DFT (PBE) run on LiMnO₂ (P2/c, #13), at 6 GPa finished: longest distance from Li to its first shell of neighbours = 2.262 Å, change in volume = -5.574 %
DFT (PBEsol) run on CoSe (P63/mmc), at 3 GPa finished: lattice constant a = 3.529 Å, lattice constant c = 5.074 Å, density = 8.370 g/cm³, mean distance to the nearest neighbour = 2.400 Å, shortest distance from Co to another atom = 2.400 Å; vs measured: CoSe (NiAs type, P63/mmc) at ambient pressure: a = 3.629, c = 5.301 Å, density = 7.65 g/cm³
DFT (PBE) run on CuSbSe₂ (R3m, #160), at 2 GPa finished: volume = 25.6 Å³ per atom
PET-OMAD-S (machine-learned potential) run on Pb₄Te₂SeS (Cm, #8) finished: volume = 29.6 Å³ per atom